When Cs2AuPBr6 (#123) is calculated with DFT-PBEsol, the bulk modulus is 29 GPa. When Ge3Ta5C5Sn3 (#156) (at a pressure of 8 GPa) is calculated with rev-vdW-DF2, the volume is 17 Å³ per atom. When CuPt-ordered In2PAs (#160) (+3% equibiaxial strain in (10-10), other strain components zero) is calculated with DFT-HSE06, the calculated band gap is 0.3 eV. When Si2CGe (P3m1) (+1.6% biaxial strain in the (11-20) plane) is calculated with DFT-PBE, the volume is 16 Å³ per atom. We ran rev-vdW-DF2 on Cu2PbSnS5 (#156) (at a pressure of 2 GPa) and found that its change in volume is -3.530 %. We ran DFT-PBE on Al2CS (R-3m) and found that its density of states within about 0.2 eV of the Fermi level is 0.036 states/eV per atom. When In3P2As (#44) is calculated with MACE-MPA-0 (machine-learned potential) (remark: without LO-TO splitting), the top optical phonon is 310 cm⁻¹. When LaTeF (#129) is calculated with DFT-PBEsol, the density is 6.971 g/cm³, the mean distance to the nearest neighbour is 2.807 Å, the lattice constant a is 4.252 Å, the lattice constant c is 7.524 Å and the mean distance from the Te site to its 13 nearest neighbours is 3.446 Å. We ran PBE+D3(BJ) on CuInGeSe4 (#82) (under biaxial strain of +2% in the (001) plane) and found that its volume is 26 Å³ per atom. When MnFePtNi (#99) is calculated with DFT-r2SCAN, the mean Fermi velocity is 3.864 10⁵ m/s, the spin polarisation near the Fermi level is -56.46 % and the largest spin moment on one atom is 3.898 μB. When In3PAsSb (#8) (ε = +3% along [100], all other strain components zero) is calculated with DFT-r2SCAN, the energy relative to the unstrained cell is 8.091 meV/atom and the uniaxial stress, positive in tension is 2.889 GPa. When Ti4Se3Te5 (#6) (with the lattice vectors of Mo4Se3Te5) is calculated with PBE+D3(BJ), the density of states within about 0.4 eV of the Fermi level is 0.511 states/eV per atom. We ran DFT-PBEsol on HfSnO4 (R-3m) (at 5 GPa) and found that its change in volume is -2.009 %. When alpha-magnesium hydride (#136) (at a pressure of 8 GPa) is calculated with PBE+D4, the mean electron mass is 0.56 electron masses. We ran DFT-PBE on CsTlBrF2 (Imm2) (-1% uniaxial strain along [001]) and found that its energy relative to the unstrained cell is 0.152 meV/atom and its uniaxial stress, positive in tension is -0.173 GPa. When Pb2TiSnO6 (#107) (uniaxial [100] strain of -2%) is calculated with DFT-PBEsol, the energy relative to the unstrained cell is 3.614 meV/atom and the uniaxial stress, positive in tension is -4.320 GPa. We ran PET-OMAD-S (machine-learned potential) on Nb3Ti2Si3 (#193) and found that its elastic constant C44 is 38.33 GPa, its Poisson's ratio (Hill average) is 0.338, its longitudinal speed of sound in a polycrystal is 6.128 km/s, its transverse speed of sound in a polycrystal is 3.035 km/s and its elastic Debye temperature is 408.0 K. We ran DFT-PBEsol on Ga4Al2P3As3 (#8) (uniaxial [010] strain of +3%) and found that its hole mass (harmonic mean over directions) is 0.185 m_e. When GaAl2AsSb2 (Pm) is calculated with DFT-PBE, the lattice constant a is 6.033 Å, the lattice constant b is 4.296 Å, the lattice constant c is 12.91 Å, the density is 4.389 g/cm³, the mean distance to the nearest neighbour is 2.581 Å and the β of the conventional cell is 90.05 °. When TaNbAs2 (#166) is calculated with TPSS, the density of states within about 0.2 eV of the Fermi level is 0.861 states/eV per atom and the mean Fermi velocity is 4.906 10⁵ m/s. When LaYCu2Sb4 (#99) is calculated with MACE-MPA-0 (machine-learned potential), the energy of formation is -0.7 eV per atom. We ran DFT-PBE on Hf2GeO6 (#71) and found that its volume is 10 Å³ per atom. We ran r2SCAN+rVV10 on Cs2K2NCl (Pm) and found that its density of states within about 0.4 eV of the Fermi level is 0.490 states/eV per atom. When HgGeNAs (#156) is calculated with PET-OMAD-S (machine-learned potential), the lowest optical phonon at the zone centre (negative if imaginary) is 48.02 cm⁻¹. When cubic chromium nitride is calculated with WC (remark: not the ground state), the net moment is 1.2 μB per atom. We ran DFT-PBEsol on Ga2AlSb3 (#119) and found that its volume is 29 Å³ per atom. We ran MACE-MPA-0 (machine-learned potential) on 2H-aluminum phosphide (under biaxial strain of -1% in the (0001) plane) and found that its volume is 20 Å³ per atom. We ran DFT-PBEsol on K2ZrMoO6 (P4/mmm) (at 4 GPa) and found that its calculated band gap is 0.0 eV. We ran MS2 on WAl (Cmmm) and found that its density of states within about 0.2 eV of the Fermi level is 0.446 states/eV per atom and its mean Fermi velocity is 6.994 10⁵ m/s. When PbReSe4 (P3m1) (at 1.5 GPa) is calculated with MS2, the density of states within about 0.2 eV of the Fermi level is 0.704 states/eV per atom, the spin polarisation near the Fermi level is 23.01 % and the largest spin moment on one atom is 0.776 μB. When Sc2HfSiO7 (#8) is calculated with DFT-PBEsol, the density is 4.771 g/cm³, the mean distance to the nearest neighbour is 1.822 Å, the lattice constant a is 6.520 Å, the lattice constant b is 8.645 Å, the lattice constant c is 5.149 Å and the β of the conventional cell is 101.6 °. We ran PET-OMat-S (machine-learned potential) on Zn4S3Se (Pm) (-0.75% uniaxial strain along [001]) and found that its energy relative to the unstrained cell is 0.334 meV/atom and its uniaxial stress, positive in tension is -0.655 GPa.